Task: estimate the transition-state theory on optB88-vdW//r²SCAN+rVV10 (no better than guessing on published processes) result for the initial uptake of Mo(C6H6)2 after the inhibitor aniline (100 Pa; a full layer wherever it stays) on bare Mo(110) versus amorphous SiO2 with 4.1 OH per nm² (precursor at 10 Pa) (remark: r2SCAN+rVV10 missed its lab check on sticking probabilities; first steps on ideal surfaces, not a film's selectivity; one patch of a glass that a learned potential made; the limits are for a further step that takes 1 s or no time; the slab has a lower form; this approach missed its lab check on selectivity; uptake on Mo(110) is rough; uptake on SiO2 may be too low).
Answer: lower limit of log10 of the uptake rate on Mo(110) over that on SiO2 (150 °C) -14.9, lower limit of log10 of the uptake rate on Mo(110) over that on SiO2 (250 °C) -12.5, lower limit of log10 of the uptake rate on Mo(110) over that on SiO2 (350 °C) -10.7, upper limit of log10 of the uptake rate on Mo(110) over that on SiO2 (150 °C) -11.6, upper limit of log10 of the uptake rate on Mo(110) over that on SiO2 (250 °C) -6.8 and upper limit of log10 of the uptake rate on Mo(110) over that on SiO2 (350 °C) -3.6